First-principles data

[DFT (PBEsol)] BeZn4S3Te2 (R3m), (11-20) surface, 7.9 Å film: surface energy = 0.18 J/m2